Task: estimate the hybrid DFT (HSE06) result for gallium-site palladium in GaN (ground-state configuration in each charge state) (remark: not checked against measurements).
Answer: lowest principal value of the elastic dipole (positive if it expands the crystal) (charge +1, Fermi level at the valence band top) -0.3 eV, middle principal value of the elastic dipole (positive if it expands the crystal) (charge +1, Fermi level at the valence band top) 9.0 eV and highest principal value of the elastic dipole (positive if it expands the crystal) (charge +1, Fermi level at the valence band top) 9.0 eV

Task: estimate the hybrid DFT (HSE06) result for antisite nitrogen on the boron sublattice in BN (No. 216) (ground-state configuration in each charge state) (remark: not checked against measurements).
Answer: lowest principal value of the elastic dipole (positive if it expands the crystal) (charge 0) -5.6 eV, middle principal value of the elastic dipole (positive if it expands the crystal) (charge 0) -5.6 eV and highest principal value of the elastic dipole (positive if it expands the crystal) (charge 0) 24.4 eV

Task: estimate the hybrid DFT (HSE06) result for an oxygen interstitial complexed with lanthanum-site silicon in hexagonal La2O3 (ground-state configuration in each charge state) (remark: the supercell may bias an open shell's anisotropy; not checked against measurements).
Answer: lowest principal value of the elastic dipole (positive if it expands the crystal) (charge +2, Fermi level at the valence band top) -4.2 eV, middle principal value of the elastic dipole (positive if it expands the crystal) (charge +2, Fermi level at the valence band top) 0.5 eV and highest principal value of the elastic dipole (positive if it expands the crystal) (charge +2, Fermi level at the valence band top) 13.7 eV

Task: estimate the hybrid DFT (HSE06) result for a vacant oxygen site complexed with oxygen-site chlorine in sapphire (Al2O3) (ground-state configuration in each charge state) (remark: not checked against measurements).
Answer: lowest principal value of the elastic dipole (positive if it expands the crystal) (charge +1, Fermi level at the valence band top) 9.7 eV, middle principal value of the elastic dipole (positive if it expands the crystal) (charge +1, Fermi level at the valence band top) 14.2 eV and highest principal value of the elastic dipole (positive if it expands the crystal) (charge +1, Fermi level at the valence band top) 25.5 eV

Q: What does DFT (r2SCAN) give for the nitrogen interstitial complexed with the hydrogen interstitial in 4H-SiC (ground-state configuration in each charge state) (remark: not checked against measurements)?
A: The lowest principal value of the elastic dipole (positive if it expands the crystal) (charge 0) is 9.4 eV, the middle principal value of the elastic dipole (positive if it expands the crystal) (charge 0) is 10.3 eV and the highest principal value of the elastic dipole (positive if it expands the crystal) (charge 0) is 35.0 eV.

Q: What does DFT (r2SCAN) give for molybdenum-site germanium in C11b MoSi2 (remark: not checked against measurements)?
A: The lowest principal value of the elastic dipole (positive if it expands the crystal) is 3.7 eV, the middle principal value of the elastic dipole (positive if it expands the crystal) is 13.7 eV and the highest principal value of the elastic dipole (positive if it expands the crystal) is 13.7 eV.

Q: What does hybrid DFT (HSE06) give for Sb on Ga's site in β-Ga2O3 (C2/m) (in its lowest form at each charge) (remark: not checked against measurements)?
A: The lowest principal value of the elastic dipole (positive if it expands the crystal) (charge 0) is 14.7 eV, the middle principal value of the elastic dipole (positive if it expands the crystal) (charge 0) is 18.1 eV and the highest principal value of the elastic dipole (positive if it expands the crystal) (charge 0) is 19.2 eV.

Task: estimate the DD-r2SCAN result for nitrogen on a lattice site complexed with arsenic on a lattice site in Si (ground-state configuration in each charge state).
Answer: lowest principal value of the elastic dipole (positive if it expands the crystal) (charge 0) -19.5 eV, middle principal value of the elastic dipole (positive if it expands the crystal) (charge 0) -19.5 eV and highest principal value of the elastic dipole (positive if it expands the crystal) (charge 0) 4.5 eV

Q: What does DFT (r2SCAN) give for the aluminum interstitial in baddeleyite-type HfO2 (ground-state configuration along the migration path) (remark: not checked against measurements)?
A: The lowest principal value of the elastic dipole (positive if it expands the crystal) (charge +3, Fermi level at the valence band top) is -2.7 eV, the middle principal value of the elastic dipole (positive if it expands the crystal) (charge +3, Fermi level at the valence band top) is 9.1 eV and the highest principal value of the elastic dipole (positive if it expands the crystal) (charge +3, Fermi level at the valence band top) is 20.0 eV.

Q: What does DFT (r2SCAN) give for the hydrogen interstitial complexed with a single vacancy in diamond (C) (ground-state configuration in each charge state)?
A: The lowest principal value of the elastic dipole (positive if it expands the crystal) (charge +1, Fermi level at the valence band top) is 2.3 eV, the middle principal value of the elastic dipole (positive if it expands the crystal) (charge +1, Fermi level at the valence band top) is 2.5 eV and the highest principal value of the elastic dipole (positive if it expands the crystal) (charge +1, Fermi level at the valence band top) is 15.4 eV.

Q: What does DD-r2SCAN give for the nitrogen interstitial in bixbyite In2O3 (No. 206) (ground-state configuration in each charge state) (remark: the supercell may bias an open shell's anisotropy; not checked against measurements)?
A: The lowest principal value of the elastic dipole (positive if it expands the crystal) (charge +1, Fermi level at the valence band top) is 7.9 eV, the middle principal value of the elastic dipole (positive if it expands the crystal) (charge +1, Fermi level at the valence band top) is 10.9 eV and the highest principal value of the elastic dipole (positive if it expands the crystal) (charge +1, Fermi level at the valence band top) is 16.4 eV.

Task: estimate the DFT (r2SCAN) result for a vacant oxygen site complexed with a vacant oxygen site in HfZrO4 (No. 7) (atomically ordered alloy, global-minimum geometry for each charge state q) (remark: not checked against measurements).
Answer: lowest principal value of the elastic dipole (positive if it expands the crystal) (charge +2, Fermi level at the valence band top) -7.8 eV, middle principal value of the elastic dipole (positive if it expands the crystal) (charge +2, Fermi level at the valence band top) -2.0 eV and highest principal value of the elastic dipole (positive if it expands the crystal) (charge +2, Fermi level at the valence band top) 1.2 eV

Q: What does DD-r2SCAN give for a vacant indium site complexed with a vacant arsenic site in CuAu-I ordered InGaAs2 (No. 115) (atomically ordered alloy, global-minimum geometry for each charge state q) (remark: not checked against measurements)?
A: The lowest principal value of the elastic dipole (positive if it expands the crystal) (charge +1, Fermi level at the valence band top) is -3.0 eV, the middle principal value of the elastic dipole (positive if it expands the crystal) (charge +1, Fermi level at the valence band top) is -2.7 eV and the highest principal value of the elastic dipole (positive if it expands the crystal) (charge +1, Fermi level at the valence band top) is -0.4 eV.

Task: estimate the DFT (r2SCAN) result for silver on a lattice site in Ru (remark: the same calculation in PBEsol missed its lab check).
Answer: lowest principal value of the elastic dipole (positive if it expands the crystal) 5.5 eV, middle principal value of the elastic dipole (positive if it expands the crystal) 5.5 eV and highest principal value of the elastic dipole (positive if it expands the crystal) 8.2 eV

Task: estimate the DFT-PBEsol result for copper-site magnesium in C16 CuAl2 (remark: not checked against measurements).
Answer: lowest principal value of the elastic dipole (positive if it expands the crystal) 8.0 eV, middle principal value of the elastic dipole (positive if it expands the crystal) 8.0 eV and highest principal value of the elastic dipole (positive if it expands the crystal) 9.3 eV

Task: estimate the hybrid DFT (HSE06) result for oxygen-site carbon in MgO (ground-state configuration in each charge state) (remark: the supercell may bias an open shell's anisotropy; not checked against measurements).
Answer: lowest principal value of the elastic dipole (positive if it expands the crystal) (charge 0) 4.7 eV, middle principal value of the elastic dipole (positive if it expands the crystal) (charge 0) 4.7 eV and highest principal value of the elastic dipole (positive if it expands the crystal) (charge 0) 11.9 eV

Task: estimate the hybrid DFT (HSE06) result for nitrogen-site selenium in beta-Si3N4 (No. 176) (ground-state configuration in each charge state) (remark: not checked against measurements).
Answer: lowest principal value of the elastic dipole (positive if it expands the crystal) (charge +1, Fermi level at the valence band top) 9.1 eV, middle principal value of the elastic dipole (positive if it expands the crystal) (charge +1, Fermi level at the valence band top) 20.1 eV and highest principal value of the elastic dipole (positive if it expands the crystal) (charge +1, Fermi level at the valence band top) 26.0 eV

Task: estimate the DFT (r2SCAN) result for oxygen-site nitrogen complexed with zinc-site lithium in InGaZnO4 (No. 10) (ordered cation sublattice, most stable configuration taken separately for each charge state) (remark: the supercell may bias an open shell's anisotropy; not checked against measurements).
Answer: lowest principal value of the elastic dipole (positive if it expands the crystal) (charge -1, Fermi level at the valence band top) -3.4 eV, middle principal value of the elastic dipole (positive if it expands the crystal) (charge -1, Fermi level at the valence band top) -0.7 eV and highest principal value of the elastic dipole (positive if it expands the crystal) (charge -1, Fermi level at the valence band top) 0.8 eV

Q: What does HSEsol give for Li on Be's site in wurtzite BeO (P63mc) (in its lowest form at each charge) (remark: not checked against measurements)?
A: The lowest principal value of the elastic dipole (positive if it expands the crystal) (charge -1, Fermi level at the valence band top) is 2.0 eV, the middle principal value of the elastic dipole (positive if it expands the crystal) (charge -1, Fermi level at the valence band top) is 9.8 eV and the highest principal value of the elastic dipole (positive if it expands the crystal) (charge -1, Fermi level at the valence band top) is 9.8 eV.

Task: estimate the hybrid DFT (HSE06) result for a vacancy of O next to a vacancy of Zr in monoclinic ZrO2 (P21/c) (in its lowest form at each charge) (remark: the supercell may bias an open shell's anisotropy; not checked against measurements).
Answer: lowest principal value of the elastic dipole (positive if it expands the crystal) (charge -3, Fermi level at the valence band top) 0.0 eV, middle principal value of the elastic dipole (positive if it expands the crystal) (charge -3, Fermi level at the valence band top) 2.5 eV and highest principal value of the elastic dipole (positive if it expands the crystal) (charge -3, Fermi level at the valence band top) 14.8 eV

Task: estimate the DFT-PBEsol result for Hf on Co's site in hcp Co (P63/mmc) (remark: the same calculation in RPBE missed its lab check).
Answer: lowest principal value of the elastic dipole (positive if it expands the crystal) 12.1 eV, middle principal value of the elastic dipole (positive if it expands the crystal) 12.1 eV and highest principal value of the elastic dipole (positive if it expands the crystal) 13.8 eV

Q: What does DFT-PBEsol give for Al on Si's site in C54 TiSi2 (Fddd) (remark: not checked against measurements)?
A: The lowest principal value of the elastic dipole (positive if it expands the crystal) is 2.2 eV, the middle principal value of the elastic dipole (positive if it expands the crystal) is 3.4 eV and the highest principal value of the elastic dipole (positive if it expands the crystal) is 5.0 eV.

Task: estimate the DFT (r2SCAN) result for oxygen-site nitrogen complexed with oxygen-site nitrogen in rutile SnO2 (ground-state configuration in each charge state) (remark: the supercell may bias an open shell's anisotropy; not checked against measurements).
Answer: lowest principal value of the elastic dipole (positive if it expands the crystal) (charge +2, Fermi level at the valence band top) 2.9 eV, middle principal value of the elastic dipole (positive if it expands the crystal) (charge +2, Fermi level at the valence band top) 7.9 eV and highest principal value of the elastic dipole (positive if it expands the crystal) (charge +2, Fermi level at the valence band top) 16.2 eV

Task: estimate the DD-r2SCAN result for N on O's site next to interstitial Cu in α-quartz SiO2 (P3221) (in its lowest form at each charge) (remark: the supercell may bias an open shell's anisotropy; not checked against measurements).
Answer: lowest principal value of the elastic dipole (positive if it expands the crystal) (charge +2, Fermi level at the valence band top) -3.0 eV, middle principal value of the elastic dipole (positive if it expands the crystal) (charge +2, Fermi level at the valence band top) 2.8 eV and highest principal value of the elastic dipole (positive if it expands the crystal) (charge +2, Fermi level at the valence band top) 3.3 eV